First-principles data

Crystal & Space group & Case & Functional & Remark & Result \\
\hline
layered hexagonal (held flat) Ga0.75Sc0.25N with compensating vacancies on 2.08% of the cation sites and compensating vacancies on 2.08% of the N sites & - & 0 GPa, Ga₃₅Sc₁₂N₄₇ quasirandom supercell, single configuration & DFT (LDA) & - & a-axis length 3.389 angstrom; lattice constant c 4.528 angstrom \\
the gas-phase reaction WOF4(thf) → WOF4 + THF & - & thf: tetrahydrofuran & ωB97M(2)//PBE0-D3(BJ) & this method missed its lab check & ΔH_diss(298 K) of the bond 104.8 kJ mol⁻¹ \\
native copper oxide modeled as Cu₂O(100) with 5.6 bridging OH nm⁻² & - & tetrakis(dimethylamido)hafnium adsorbed on a full inhibitor layer of ethanol (bound by EtOH + OH* → C2H5O* + H2O; 5.6 per nm²), less one molecule per cell,, surface cell area 1.43 nm², p = 10 Pa & transition-state theory on rev-vdW-DF2//r²SCAN+rVV10 & not checked against measurements; with estimated vibrations & base-10 logarithm of the equilibrium fractional coverage of the intact adsorbate at 250 °C, without reactions -10.7 \\
InGaZnO₄ (amorphous, quench rate = 270 K/ps) & - & O atom (neighbours Ga at 1.99 Å (which has 5 O), In at 2.06 Å (4 O), In at 2.07 Å (5 O); 3.16 Å from the defect) at an O vacancy (charge 0; the missing O was bonded to 2 In, 1 Ga and 1 Zn; nearest metals Zn at 1.8 Å, In at 1.9 Å, In at 2.7 Å, Ga at 3.3 Å and Ga at 3.5 Å) & LAK on r²SCAN geometries & such values missed their lab check; a learned potential made the glass; includes a lasting rearrangement of the glass & ¹⁷O quadrupole coupling constant (C_Q) 5.09 MHz; EFG asymmetry parameter η 0.33 \\
an isolated pair of neutral Co and As atoms & - & lowest electronic state found, spin-unrestricted & scalar-relativistic r²SCAN & - & excess of α over β electrons at an interatomic distance of 0.25 Å 2; excess of α over β electrons at an interatomic distance of 0.3 Å 2; excess of α over β electrons at an interatomic distance of 0.35 Å 2; excess of α over β electrons at an interatomic distance of 0.4 Å 2; excess of α over β electrons at an interatomic distance of 0.45 Å 2; excess of α over β electrons at an interatomic distance of 0.5 Å 2 \\
gas-phase dissociative electron attachment e⁻ + SiH2MeCl → SiHMeCl + H⁻ & - & - & B2GP-PLYP-D3(BJ)//ωB97X-D3(BJ) & not checked against measurements & 0 K thermochemical threshold energy 3.34 eV \\
In-Ta co-doped m-Hf₀.₅Zr₀.₅O₂ (P21/c), 6.25 cat% In and 6.25 cat% Ta & - & 0 GPa, Hf₁₄Zr₁₄In₂Ta₂O₆₄ quasirandom supercell, single configuration & r²SCAN+rVV10 & - & Bader charge of In (average) 2.04 e; Bader charge of Hf (average) 2.72 e; Bader charge of Zr (average) 2.68 e; Bader charge of Ta (average) 3.04 e; Bader charge of O (average) -1.34 e \\
NiSi & No. 62 & unsupported Ø 0.8 nm nanowire with [010] axial orientation, made, 14 atoms per unit cell, composition Ni₇Si₇ & PBEsol on rescaled r²SCAN geometries & partly reconstructed from the ideal cut; functionals differ widely on its moments; its moments gain little, and may vanish with more k-points & max. site magnetic moment 0.00 μB \\